Calculated properties

Ba2Ca2OP2 (No. 139); G0W0@r²SCAN (with r²SCAN's spin-orbit coupling added); calculated Eg^dir (G0W0+SOC) 1.45 eV; lowest direct bandgap relative to the fundamental bandgap (one-shot GW with spin-orbit interaction) 0.00 eV
GaGeMgN3 (No. 4); DFT (r2SCAN); average electron effective mass 0.25 m_0
wurtzite zinc sulfide, temperature: 300, bands: hse06, carriers: holes, doping: 19; derived from HSE06 and from r²SCAN's bands fitted to HSE06's (with spin-orbit coupling); calculated band gap with SOC 3.33 eV; vs experiment: band gap 3.91 eV (2H, 2 K, gap at Gamma)
BiLi5Se4 (No. 71); r²SCAN+rVV10; formation enthalpy -1.1 eV/atom
α-sodium antimony disulfide; G0W0@r²SCAN; offset of the lowest direct bandgap above the fundamental bandgap in one-shot GW before excitonic corrections 0.02 eV
Ge3Li2Zn (No. 156); DFT (r2SCAN); formation enthalpy -0.2 eV/atom
beta-gallium selenide; r²SCAN+rVV10; largest principal effective mass of holes 1.63 m_0; splitting between the top two valence bands at the VBM 1.26 eV; minimum energy separation to the next conduction band for states near the CBM 0.03 eV; minimum VB1–VB2 splitting over states near the VBM 1.07 eV; average in-plane electron effective mass 0.29 m_0; vs experiment: hole mass 0.2 m_e (hexagonal, along c)
B2BeC2 (No. 19); a learned potential, quasi-harmonic to first order, on a structure that the potential relaxed and DFT didn't; linear thermal expansion coefficient αc at room temperature calculated with a machine learning interatomic potential 1.2 ppm/K